Computed values

r2SCAN+D3(BJ) predicts that a sheet of Ta2Te3 (C2/m) (1 layer) has a mean nearest-neighbour distance of 2.799 Å, a thickness between the outermost atoms of 4.874 Å, an a of 3.466 Å and a lattice constant b of 20.51 Å. r2SCAN+SOC predicts that a (110)-oriented ScAuZnIn surface (F-43m, no. 216) (film 4.7 angstroms in thickness) has an E_vac − EF of 4.2 eV. rev-vdW-DF2 gives substitutional Pb on the Sn site (next to 3 Ge and 1 Si) in SnGe4Si (Pm, no. 6) (1-in-4 replacement) (remark: doubtful: it includes the strain energy of another functional's geometry) a substitution energy of 0.6 eV. DFT (r2SCAN) gives substitutional Ni on the Co site in CoPtF6 (R-3, no. 148) (1-in-4 replacement) a substitution energy of 0.1 eV.